Computed values

indium gallium oxide (amorphous, 1 In per 5 Ga), O atom (bonded to 3 Ga; 2.80 Å from the defect) at an O vacancy with two H 4.2 and 7.2 Å away (charge +2; as one H on metal and a hydroxyl; the missing O was bonded to 3 Ga; the metals nearest to the vacant site are Ga at 1.9 Å, Ga at 2.2 Å, Ga at 2.3 Å, Ga at 3.0 Å and Ga at 3.0 Å) by LAK on r2SCAN geometries (remark: such values missed their lab check; a learned potential made the glass) → ¹⁷O quadrupole coupling constant (C_Q) 4.71 MHz
a-InGaZnO (In:Ga:Zn = 1:4:1), O atom (bonded to 2 Ga and 1 Zn; 3.08 Å from the defect) at an O vacancy (charge +2; the missing O was bonded to 1 In and 2 Ga; nearest metals Ga at 2.6 Å, In at 2.6 Å, Ga at 2.8 Å, Ga at 3.0 Å and Ga at 3.2 Å) by r2SCAN (remark: such values missed their lab check; a learned potential made the glass) → ¹⁷O quadrupole coupling constant (C_Q) 4.61 MHz, asymmetry parameter of the nuclear quadrupole interaction 0.41